{"formula": "(01-12) twin boundary in corundum Al2O3", "xc": "GGA-PBEsol", "remark": "not checked against measurements", "specific grain boundary energy [J m-2]": 0.625}
{"formula": "the asymmetric 40.5° grain boundary (5 -14 3)/(-5 -13 6) (Σ23) in bcc Mo", "xc": "r²SCAN", "remark": "not checked against measurements", "interfacial energy of the grain boundary [J m-2]": 2.13}